{"compound": "BaWN3", "space_group": "P2_1/c", "method": "r2SCAN", "mass per unit volume [g/cm³]": 7.19, "decomposition energy (negative if stable) [meV atom⁻¹]": 37, "cohesive energy [eV/atom]": 5.67}
{"compound": "Nd2Ge2O7", "space_group": "Fd-3m", "measured": "Nd2Ge2O7 (phase not stated): density = 6.16 g/cm³", "method": "r2SCAN", "mass per unit volume [g/cm³]": 6.90}
{"compound": "HoPt8", "space_group": "I4/mmm", "method": "r2SCAN", "mass per unit volume [g/cm³]": 19.86, "decomposition energy (negative if stable) [meV atom⁻¹]": 22, "D(EF) [per eV per atom]": 1.07}
{"compound": "SbTeSe4", "space_group": "P2/m", "method": "optB86b-vdW", "mass per unit volume [g/cm³]": 5.83, "decomposition energy (negative if stable) [meV atom⁻¹]": 35, "D(EF) [per eV per atom]": 0.36}
{"compound": "ScCoGe", "space_group": "Pnma", "method": "r2SCAN", "mass per unit volume [g/cm³]": 6.34, "decomposition energy (negative if stable) [meV atom⁻¹]": -42, "D(EF) [per eV per atom]": 0.29}
{"compound": "Ti2Ni3Cu3", "space_group": "R32", "method": "revTPSS", "mass per unit volume [g/cm³]": 7.97, "D(EF) [per eV per atom]": 0.48}
{"compound": "Nd2S3", "space_group": "Pnma", "measured": "density = 5.49 g/cm³ (orthorhombic)", "method": "r2SCAN+rVV10", "mass per unit volume [g/cm³]": 5.41, "decomposition energy (negative if stable) [meV atom⁻¹]": -67}
{"compound": "B2 ZrPd", "method": "LDA", "mass per unit volume [g/cm³]": 9.30, "decomposition energy (negative if stable) [meV atom⁻¹]": 79, "D(EF) [per eV per atom]": 1.15}